hydroxylated (101) surface of α-cristobalite SiO2, 4.9 OH nm⁻², all single silanols, reaction O-H* + VOCl3 → O-VOCl2* + HCl (first ligand exchange), 1.63 nm² surface cell by RPBE//r2SCAN+rVV10 (remark: not checked against measurements) → adsorption energy prior to reaction, negative for binding 0.43 eV, overall reaction energy, from separated reactants to separated products 0.19 eV, best-site reaction energy including product desorption, from separated reactants to separated products (best of the sites found) 0.09 eV, reaction energy excluding product desorption (separated reactants to adsorbed products) 0.15 eV, ΔE_des of the gaseous product 0.04 eV
H/Si(110) at a coverage of one H on every top-layer Si atom, etch step (*Si)(*SiH)SiCl2 + HCl(g) → (*Si)SiCl3 + *SiH2 (HCl breaking the Si-Si chain bond; once the site has reacted with 1 HCl), 1.25 nm² surface cell by HSE06-D3(BJ)//r2SCAN+rVV10 with a CCSD(T) cluster correction (remark: not checked against measurements) → pre-reaction adsorption energy (negative = favorable) -0.17 eV, energy of reaction (infinitely separated reactants to product) 0.50 eV
otherwise H-passivated Si(001)-2×1 surface with rebonded SB steps, reaction AsH3(g) → AsH2* + H* (dissociative adsorption) at two neighbouring rebonded atoms at a step's foot (bare Ge and bare Ge), 4.73 nm² surface cell by rev-vdW-DF2//r2SCAN+rVV10 (remark: not checked against measurements) → adsorption energy prior to reaction, negative for binding -0.78 eV, E_rxn (product vs. separated reactants) -2.05 eV
surface-fluorinated bixbyite-type In2O3(111) with 3.4 F atoms/nm² in bridging positions, etch step HF(g) → F (on 1 In) + H (on 1 O) (HF splitting its H-F bond, starting over In and O), 1.78 nm² surface cell by RPBE//r2SCAN+rVV10 (remark: not checked against measurements) → pre-reaction adsorption energy (negative = favorable) -0.55 eV, energy of reaction (infinitely separated reactants to product) -0.57 eV
amorphous Si3N4 with F and NH surface densities of 4.3 and 4.3 nm⁻², respectively, etch step (*N)SiF3 + H2O(g) → *NH + SiF3(OH)(g) (H2O breaking the last Si-N back bond; once the site has reacted with 2 HF), Si site, reactant r(Si-F) = 1.57, 1.57, 1.58 Å and r(Si-N) = 1.68 Å, rupture of the 1.68 Å bond, A_cell = 1.16 nm² by HSE06-D3(BJ)//r2SCAN+rVV10 (remark: not checked against measurements; one patch of a glass that a learned potential made; one site of one small amorphous model; the reference surface relaxed to a lower form; the surface is metastable, as it has a lower form) → pre-reaction adsorption energy (negative = favorable) -0.65 eV, ΔE on going from isolated reactants to isolated products at the preferred site among those tested 0.05 eV
4H-SiC(0001) surface with each topmost Si atom capped by one OH, etch step (*C)3Si(OH) + HCl(g) → (*C)2SiCl(OH) + *CH (HCl breaking the Si-C back bond), 0.98 nm² surface cell by r2SCAN+rVV10 (remark: not checked against measurements; on the hexagonally stacked one of this polytype's two terraces) → pre-reaction adsorption energy (negative = favorable) -0.34 eV, energy of reaction (infinitely separated reactants to product) 2.76 eV